Computed values

Crystal & Space group & System & Theory & Result \\
\hline
ordered Cd0.25Zn0.75S & P-43m & - & a calculation of effective masses (r2SCAN on HSE06's structure, without spin-orbit coupling) & energy separation between the CBM and the opposite-spin conduction band edge 0.00 eV; splitting between the lowest and next conduction bands at the conduction band minimum 1.59 eV; minimum energy spacing between the highest and second-highest valence bands near the band edge 0.00 eV; hole effective mass in the lightest direction 0.88 m_e; mh* along the heaviest direction 0.88 m_e; abs(Ev↑ − Ev↓) 0.00 eV \\
Sc6CoSb2 & P-62m & (10-10) facet & DFT-r2SCAN & surface energy γ 1.06 J/m2 \\
BaCu4S4 & P-3m1 & - & r2SCAN+rVV10 & magnetic moment 0.00 μ_B/atom \\
Ba4Sn2Bi5 & P2/m & - & DFT-r2SCAN & ΔEf -0.80 eV atom⁻¹ \\
CdBe4Te5 & I-4 & temperature: 300 & r2SCAN+rVV10 & r2SCAN-BTE phonon thermal conductivity at room temperature, maximised over all directions 11.98 W/mK; average lattice thermal conductivity κL at room temperature without isotope scattering (Boltzmann transport equation, r2SCAN) 12.68 W/mK; four-phonon (4ph) share of scattering among the phonons responsible for heat transport at room temperature from the Peierls–Boltzmann equation in r2SCAN 7.4 %; phonon mean free path at 50% cumulative lattice thermal conductivity at room temperature (BTE, r2SCAN) 193.5 nm; κL along a at room temperature (BTE, r2SCAN) 11.98 W/mK; κ_lat,b (300 K, BTE, r2SCAN) 11.98 W/mK \\
Zr6Cu7Zn16 & Fm-3m & - & DFT-r2SCAN & calculated density 7.84 g/cm³; E_compound − E_competing phases -6 meV atom⁻¹; crystal binding energy relative to isolated atoms 3.20 eV atom⁻¹; total DOS at the Fermi energy 0.43 per eV per atom \\
Cu2MgSiSeS3 & Cm & - & DFT-HSE06 & calculated minimum direct band gap 2.69 eV \\
La4Cu & I4/m & - & DFT-r2SCAN & bulk modulus B 30 GPa \\
ordered HgTe0.8S0.2 & R3m & - & r2SCAN+rVV10 & bulk modulus B 45 GPa \\
LaDyO3 & Pnma & - & DFT-r2SCAN & high-frequency relative permittivity 4.29 \\
CaFeSi2O6 hedenbergite & - & - & r2SCAN+U & magnetic moment 0.00 μ_B/atom \\
Fe2Co3Al & P-3m1 & (10-13) facet & DFT-r2SCAN & WF 4.57 eV \\